| formula | symmetry | system | method | phonon frequency below which 50% of the heat is carried [cm^-1] | phonon frequency below which 90% of the heat is carried [cm^-1] |
|---|---|---|---|---|---|
| Sr₃B₂S₆ | C2/c, no. 15 | at 300 K | r²SCAN | 49 | 107 |